| Crystal | Symmetry | System | Theory | Remark | Fermi velocity averaged over the Fermi surface [×10⁵ m/s] |
|---|---|---|---|---|---|
| orthorhombic PdSn | - | at the r2SCAN equilibrium geometry, lattice constants ordered b < a < c | r²SCAN with spin–orbit coupling | - | 9.37 |
| KIn4 | I4/mmm | r2SCAN structure | DFT (r2SCAN) | - | 10.3 |
| Chevrel phase CaMo6S8 | - | r2SCAN-optimized geometry | hybrid DFT (HSE06) | - | 2.00 |
| B2 AuCd | Pm-3m, cubic | r2SCAN-optimized geometry | hybrid DFT (HSE06) | the lattice has imaginary phonons at 295 K in one or more functionals | 17.6 |
| La3Cu4P4O2 | I4/mmm | r2SCAN structure | DFT (r2SCAN) | - | 4.90 |
| MgAu2Ga | P63/mmc | r2SCAN structure | DFT (PBEsol) | - | 11.5 |
| Rh2Si2Y | I4/mmm, tetragonal | r2SCAN-optimized geometry | hybrid DFT (HSE06) | - | 7.28 |
| CaAg2 | Imma | r2SCAN structure, axes a < b < c | hybrid DFT (HSE06) | - | 9.87 |
| Al6Ru | Cmcm, orthorhombic | at the r2SCAN equilibrium geometry, lattice constants ordered b < a < c | hybrid DFT (HSE06) | - | 6.49 |
| SnNbS2 | P63/mmc | r2SCAN structure | DFT (r2SCAN) | - | 9.00 |
| AlI2Pd5 | I4/mmm, tetragonal | r2SCAN-optimized geometry | hybrid DFT (HSE06) | without dispersion, so weakly bound layers or chains may lie too far apart | 5.42 |
| Al9Co2Sr | P6/mmm, hexagonal | r2SCAN-optimized geometry | r²SCAN with spin–orbit coupling | - | 7.59 |
| B2GaRh5Sc2 | P4/mbm, tetragonal | r2SCAN-optimized geometry | r²SCAN with spin–orbit coupling | - | 3.85 |
| Hg2Pt | P4/mmm, tetragonal | r2SCAN-optimized geometry | LAK | the lattice has imaginary phonons at 295 K in one or more functionals | 11.6 |
| Hf3Cu4Si4 | Immm | r2SCAN structure, axes a < b < c | DFT (PBEsol) | - | 4.49 |
| Ni3Te2 | P21/m, monoclinic | at the r2SCAN equilibrium geometry, lattice constants ordered b < a < c | r²SCAN with spin–orbit coupling | - | 3.11 |
| As6Ge6Na | C2/m, monoclinic | r2SCAN-relaxed structure, b < c < a | hybrid DFT (HSE06) | - | 5.05 |
| As3Sr | C2/m, monoclinic | r2SCAN-optimized geometry, lattice parameters a > b > c | DFT (PBEsol) | without dispersion, so weakly bound layers or chains may lie too far apart | 4.85 |
| Ca2Ag7 | Cmcm | r2SCAN structure, axes b < a < c | LAK | - | 7.52 |
| Sn2Zr | Fddd, orthorhombic | r2SCAN-relaxed structure, a < b < c | LAK | - | 8.34 |
| Ta4N5 | I4/m | r2SCAN structure | DFT (r2SCAN) | - | 9.08 |
| Pb3Zr5 | P63/mcm, hexagonal | r2SCAN-optimized geometry | LAK | - | 3.46 |
| 4H-Ag | P63/mmc | r2SCAN structure | LAK | - | 15.0 |
| Ni4Sc3Si4 | Immm, orthorhombic | r2SCAN-relaxed structure, a < b < c | DFT (r2SCAN) | - | 3.48 |
| Al3B2Ru4 | P4/mmm, tetragonal | r2SCAN-optimized geometry | r²SCAN with spin–orbit coupling | - | 4.73 |
| Au5K3Pb | Imma, orthorhombic | r²SCAN geometry, a < c < b setting | DFT (r2SCAN) | - | 6.29 |
| InLaPt | P-62m, hexagonal | r2SCAN-optimized geometry | LAK | - | 4.17 |
| Nb2C | P-3m1 | r2SCAN structure | DFT (r2SCAN) | the lattice has imaginary phonons at 295 K in one or more functionals | 5.04 |
| CrB-type CaSi | - | at the r2SCAN equilibrium geometry, lattice constants ordered c < a < b | DFT (PBEsol) | - | 4.41 |
| As2BaPd | Cmcm, orthorhombic | at the r2SCAN equilibrium geometry, lattice constants ordered c < a < b | DFT (r2SCAN) | - | 6.98 |
| C15 Laves phase BaPd2 | Fd-3m | r2SCAN structure | LAK | - | 4.66 |
| Mg2Ir5B2As | P4/mbm | r2SCAN structure | DFT (r2SCAN) | - | 6.19 |